Q: What does r2SCAN molecular dynamics give for the recoil ejection of Br from the surface of initially bare amorphous HfO2, then with 7.5 HBr per nm² added (kick along the outward normal to the Br atom, which has no covalent bonds to the surface and lies 2.23 Å below the highest atom, 1.19 nm² cell at 0 K, one trajectory after a recoil of 5.44 eV) (remark: a learned potential made the glass)?
A: The kinetic energy of Br along the surface normal at t = 14.8 fs is 5.11 eV, the kinetic energy of Br along the surface normal at t = 29.8 fs is 4.53 eV, the kinetic energy of Br along the surface normal at t = 44.8 fs is 3.97 eV, the kinetic energy of Br along the surface normal at t = 61.3 fs is 3.41 eV, the kinetic energy of Br along the surface normal at t = 79.3 fs is 2.93 eV and the kinetic energy of Br along the surface normal at t = 98.8 fs is 2.53 eV.